DFT results

Formula & Symmetry & Case & Method & Remark & Result & experiment \\
\hline
Ca2 Ge2 O10 Ti1 Zr1 & P-1, triclinic & - & r²SCAN & - & volume per atom 12.7 Å^3/atom & - \\
Ag2 Mg1 Si1 Te4 & I-42m, tetragonal & - & HSE06 & - & volume per atom 31.4 Å^3/atom & - \\
Co1 Pd15 Se32 & P-1, triclinic & - & r²SCAN & - & bulk modulus K 54 GPa & - \\
CaPt3O6 & Cmmm & - & DD-r2SCANH with spin-orbit coupling & - & energy by which the lowest direct gap exceeds the band gap with the DD-r2SCANH functional 0.00 eV & - \\
O5 Y2 Zr1 & P21/c, monoclinic & - & r²SCAN & - & density ρ 4.63 g/cm³; signed distance to the hull of all other phases (positive above) 37 meV atom⁻¹; E_coh 7.33 eV per atom & - \\
BaPdBi & Pnma & (010) surface & PBEsol & - & γ_surf 0.60 J m-2 & - \\
orthorhombic LaScO3 & Pnma, orthorhombic & face: (0 1 0) & r²SCAN & - & surface energy γ of the (010) face with its energetically favored termination 1.40 J m-2 & - \\
Li1 Mn2 O3 & P1, triclinic & neutral O vacancy & r2SCAN+U & - & total magnetic moment change ΔM upon vacancy formation 0.00 μB & - \\
Nb1 Sn1 Ti2 & Fm-3m, cubic & - & PBEsol & - & magnetization M 0.00 μB/atom & - \\
S1 Se1 Si1 & P21/c, monoclinic & - & r2SCAN+rVV10 & - & static relative permittivity εr screening a point charge 5.9 & - \\
Ge1 Te6 Ti1 & C2/m, monoclinic & - & r2SCAN+rVV10 & - & density ρ 6.17 g/cm³; signed distance to the hull of all other phases (positive above) -13 meV atom⁻¹; E_coh 3.34 eV per atom & Ge1 Te6 Ti1 (monoclinic): density 6.39 g/cm³ (single crystal, 113 K, X-ray density) \\
SrSm2FeS5 & I4/mcm & (112) surface & RPBE & - & oxygen adsorption energy calculated with the RPBE functional 0.25 eV; adsorption energy of CO calculated with the RPBE functional -0.58 eV; ΔE(*O) − ΔE(*CO) (GGA-RPBE) 0.83 eV & - \\
Au3 Sr1 Zn2 & Cmcm, orthorhombic & - & r²SCAN & - & density ρ 10.73 g/cm³; signed distance to the hull of all other phases (positive above) 6 meV atom⁻¹; E_coh 3.05 eV per atom; density of states at the Fermi energy 0.30 per eV per atom & - \\
Ag2 Ge1 Hg1 S2 Te2 & Fmm2, orthorhombic & no spin & r²SCAN & - & heat of formation -0.18 eV per atom & - \\
Cs1 Nd1 S2 & P63/mmc, hexagonal & start: r²SCAN & G₀W₀@r2SCAN & 4f levels left out & smallest direct quasiparticle gap from G0W0 on top of r2SCAN 4.29 eV; difference between the direct and fundamental band gaps (G0W0 from r2SCAN) 0.41 eV & - \\
chalcopyrite MgGeAs2 & - & - & optB86b-vdW & - & density ρ 4.10 g/cm³; signed distance to the hull of all other phases (positive above) 25 meV atom⁻¹ & - \\
Nb2PdSn & Immm & - & r2SCAN+rVV10 & - & magnetization M 0.00 μB/atom & - \\
Cu1 Hf5 Sb3 & P63/mcm, hexagonal & (10-10) surface & RPBE & on (10−10), next to Hf & dissociation barrier of adsorbed H2O (RPBE) 0.44 eV; RPBE transition-state energy for H2O dissociation -0.05 eV; RPBE energy of H2O fragments coadsorbed on neighboring sites -2.34 eV & - \\
Mo3 Ta4 W2 & I4/mmm, tetragonal & (1 1 0) surface & r²SCAN & on (110), with the saddle 0.37 eV below the gas & r2SCAN H2O(g) dissociative chemisorption barrier 0.00 eV & - \\
Bi2 O1 Se2 & P4/nmm, tetragonal & Ca-for-Bi substitution & a hydrogen-like model (on r2SCAN+rVV10's band mass) & a hydrogen-like estimate & EA − EV 0.00 eV; trap depth of the deepest defect level, relative to the nearest band edge 0.00 eV & - \\
triplite-type Co2(PO4)F & - & - & r2SCAN+U & - & volume per atom 11.1 Å^3/atom & - \\
Cd2SnGeP4 & I-4 & (102) surface & r²SCAN & - & γ_surf 0.74 J m-2 & - \\
Ba1 O6 Pb1 Ti2 & Amm2, orthorhombic & - & G₀W₀@r2SCAN & - & computed QP gap at the G0W0 level 3.64 eV & - \\
Ni1 O3 Se1 & Pnma, orthorhombic & - & r2SCAN+U & - & heat of formation -1.07 eV per atom & Ni1 O3 Se1 (phase not stated): formation enthalpy -135.6 kcal/mol (298 K) \\
In3 Nb1 Rh4 & Im-3m, cubic & - & r²SCAN & - & density ρ 10.79 g/cm³; signed distance to the hull of all other phases (positive above) 89 meV atom⁻¹; E_coh 4.87 eV per atom; density of states at the Fermi energy 0.84 per eV per atom & - \\
Al24 Cr1 O48 Y7 & C2, monoclinic & - & r²SCAN & - & volume per atom 10.6 Å^3/atom & - \\
Hf3TiO8 & I-42m & - & r²SCAN & - & elongation of the Wulff polyhedron 1; ECS flatness 1.16; fraction of the Wulff shape covered by the predominant {hkl} family 34 %; mean surface energy of the equilibrium morphology 1.506 J m-2; energy of formation of a 5 nm nanocrystal -3.520 eV per atom; sphericity of the Wulff shape 0.96 & - \\
V6CoNi & Pm-3 & (111) surface, no spin & r²SCAN & - & electron work function 3.89 eV & - \\
stannite-type CuZn2InS4 & - & Fe-for-In substitution & the study of a defect (r2SCAN, against HSE06's band edges) & - & defect formation energy at mid-gap under the most favorable growth conditions 0.38 eV & - \\
TaCo2B2 & I4/mmm & (116) surface, no spin & r²SCAN & - & γ_surf 3.29 J m-2 & - \\
MgO & Fm-3m & interstitial O & the study of a defect (r2SCAN, against HSE06's band edges) & - & defect formation energy at mid-gap under the most favorable growth conditions 3.80 eV; energy to form the interstitial from its elemental reservoir at a mid-gap Fermi level 2.70 eV & - \\
orthorhombic CsCaI3 & Pnma, orthorhombic & - & HSE06 & - & computed minimum direct band gap 5.14 eV & - \\